compound	symmetry	system	theory	defect formation energy [eV]
quaternary Heusler AlCoFeTi	-	neutral Fe vacancy, iron chemical potential at its upper limit	r2SCAN	1.27
ordered Hg$_{0.25}$Cd$_{0.75}$Te$_{0.25}$Se$_{0.75}$	R3m	neutral Cd vacancy, cadmium chemical potential at its upper limit	r2SCAN+rVV10	2.79
Pd$_{2}$NiTi	Cmcm	neutral Ni vacancy, nickel chemical potential at its upper limit	r2SCAN	1.76
Sn$_{3}$ZnNi$_{4}$Ta$_{2}$Hf$_{2}$	P-42m	neutral Ni vacancy, nickel chemical potential at its upper limit	r2SCAN	2.68
YHf2N4	I-42d	neutral N vacancy, N-rich	r2SCAN	-1.25
GaSi$_{2}$As	R3m	neutral Ga vacancy, gallium chemical potential at its upper limit	r2SCAN+rVV10	3.27
MnLu$_{2}$Si$_{4}$	Amm2	neutral Mn vacancy, manganese chemical potential at its upper limit	r2SCAN	-0.39
VInSrO$_{5}$	C2/c	neutral O vacancy, oxygen chemical potential at its upper limit	r2SCAN	3.13
Ba3Ge4Te	I4/mcm	neutral Te vacancy, Te-rich	r2SCAN+rVV10	3.76
α-GeSe	-	neutral Se vacancy, selenium chemical potential at its upper limit	r2SCAN+D4	2.40
CdKAs	P4/nmm	neutral Cd vacancy, cadmium chemical potential at its upper limit	r2SCAN+rVV10	1.64
Sc4Ti3N7	R-3	neutral N vacancy, N-rich	r2SCAN	3.87